At the r2SCAN+rVV10 level, Ge2SbTe4 (space group C2/m, #12) shows a shear modulus of 17 GPa and an elastic modulus of 45 GPa.

According to r2SCAN+rVV10, HfIn (space group P4/mmm, #123) has a shear modulus of 63 GPa and an elastic modulus of 158 GPa.

At the r2SCAN meta-GGA level, La4O4Se2S (space group Amm2, #38) shows a shear modulus of 36 GPa and an elastic modulus of 95 GPa.

At the r2SCAN meta-GGA level, Ca3Zr2O7 (space group Cmc21) shows a shear modulus of 74 GPa and an elastic modulus of 189 GPa.

According to DFT (PBEsol), Y3Cu3Sb4 (space group I-43d, #220) has a shear modulus of 59 GPa and an elastic modulus of 144 GPa.

At the r2SCAN meta-GGA level, CoNiPt2 (space group P4/mmm) shows a shear modulus of 105 GPa and an elastic modulus of 272 GPa.

At the DFT (PBEsol) level, Cr4ZnGaC2 (space group P-6m2, #187) shows a shear modulus of 131 GPa and an elastic modulus of 324 GPa.

At the r2SCAN+rVV10 level, SrPtIn4 (space group Cmcm, #63) shows a shear modulus of 32 GPa and an elastic modulus of 83 GPa.

According to r2SCAN meta-GGA, CuZn2GaSe4 (space group I-4) has a shear modulus of 31 GPa and an elastic modulus of 81 GPa.

At the r2SCAN meta-GGA level, Ra4OF6 (space group P42/nmc) shows a shear modulus of 18 GPa and an elastic modulus of 47 GPa.

At the r2SCAN meta-GGA level, Nb2Cr2C3 (space group C2/m, #12) shows a shear modulus of 152 GPa and an elastic modulus of 373 GPa.

According to r2SCAN meta-GGA, BaMg3GeN4 (space group Cm) has a shear modulus of 75 GPa and an elastic modulus of 184 GPa.